- Mo₂S [#129]: r²SCAN+rVV10 density 7.64 g/cm³, cohesive energy 5.28 eV/atom, states at Fermi level 0.586 per eV per atom
- K2Ti3O7 [P21/m]: r²SCAN+rVV10 density 3.50 g/cm³, energy above competing phases -7 meV/atom, cohesive energy 6.14 eV/atom
- LaPdAs2 [P4/nmm]: r2SCAN density 7.48 g/cm³, cohesive energy 4.46 eV/atom, states at Fermi level 0.903 per eV per atom
- BiTaS₂ [#187]: r²SCAN+rVV10 density 8.77 g/cm³, energy above competing phases 27 meV/atom, cohesive energy 5.18 eV/atom, states at Fermi level 0.19 per eV per atom